Calculated properties

[DFT (r2SCAN)] W2AuAl [I4/mmm]: density of states within about 0.2 eV of the Fermi level = 0.536 states/eV per atom, mean Fermi velocity = 4.918 10⁵ m/s
[MS1] S6 Sn2 Ta1 [R-3, rhombohedral], keeping the VSn2S6 lattice: density of states within about 0.2 eV of the Fermi level = 0.214 states/eV per atom
[optB88-vdW] Sc2NiGaO6 [R3]: net magnetic moment = 0.10 μB per atom
[MACE-MPA-0 (machine-learned potential)] Ba3 O9 Sc1 Sn2 [P-3m1, trigonal]: bulk modulus = 127 GPa
[PET-MAD-S 1.6 (machine-learned potential)] BaSrLi2Sb2 [P-3m1] (remark: without LO-TO splitting): highest zone-center phonon frequency = 340 cm⁻¹
[DFT-PBEsol] Sn4 V1 [I-42m, tetragonal]: formation energy = -0.01 eV per atom
[M11] Mg2 Se5 Te1 Zn4 [Cm, monoclinic], +2% biaxial strain parallel to (100), zero out-of-plane strain: calculated band gap = 6.84 eV
[r2SCAN0] Bi2 Se3 [P-3m1, trigonal]: calculated smallest direct gap = 1.580 eV [observed: Bi2 Se3 (R-3m): band gap = 0.29 eV]
[DFT-PBEsol] Co5 Zr1 [F-43m, cubic], under uniaxial strain of -3.6% in the [111] direction, other dimensions fixed: mean distance to the nearest neighbour = 2.403 Å, shortest distance from Zr to its first shell of neighbours = 2.686 Å, longest distance from Zr to its first shell of neighbours = 2.849 Å
[MGGAC] Cd1 I6 K2 Sn1 [R3, rhombohedral], under biaxial strain of -1% in the (0001) plane: mean electron effective mass = 0.38 electron masses
[TPSS] N2 Sc3 Sn1 [P63/mmc, hexagonal], P = 6 GPa (remark: doubtful): extinction coefficient at 589 nm = 3.120
[DFT (r2SCAN)] LiMnN [Pmn21], on the lattice of LiFeN: net magnetic moment = 0.36 μB per atom
[DFT (r2SCAN)] Rh4Cu2In2BC [I4/mmm]: density of states within about 0.2 eV of the Fermi level = 0.314 states/eV per atom
[vdW-DF-C09] Ga1 Ge3 Ir4 La2 [P-4m2, tetragonal]: calculated band gap = 0.00 eV
[DFT (r2SCAN)] Au3Cu7 [C2/m], -1.2% uniaxial strain along [100]: longest distance from Au to its first shell of neighbours = 2.798 Å, mean transverse strain = 0.436 %
[DFT (r2SCAN)] Ge1 Rh4 Sc2 Sn1 [P4/nmm, tetragonal]: volume = 15.6 Å³ per atom
[DFT (r2SCAN)] O3 Sb1 Sc1 [R3m, rhombohedral]: median energy of the optical transitions = 7.399 eV
[DFT-PBEsol] Ca3SnF2 [Cmcm] (remark: doubtful): mean electron effective mass = 0.45 electron masses
[hybrid DFT (HSE06)] Ga1 O2 Tl1 [Ima2, orthorhombic]: formation energy = -1.46 eV per atom
[GAM] Al3MoRu2 [P4/mmm]: volume = 14.0 Å³ per atom
[hybrid DFT (HSE06)] Cu2 Hf1 Zn1 [P4/mmm, tetragonal]: formation energy = -0.05 eV per atom
[TM] S2 Se2 Sn1 Ti1 [Cm, monoclinic], under uniaxial strain of -2.4% in the [010] direction, other dimensions fixed: density of states within about 0.2 eV of the Fermi level = 0.193 states/eV per atom
[r2SCANh] F6 Pt1 Tl2 [P-3m1, trigonal], +3% [1-100] uniaxial strain: calculated band gap = 3.53 eV
[DFT-PBEsol] Co10 Cu1 Pd1 [P-6m2, hexagonal]: density of states within about 0.4 eV of the Fermi level = 0.903 states/eV per atom, largest spin moment on one atom = 1.795 μB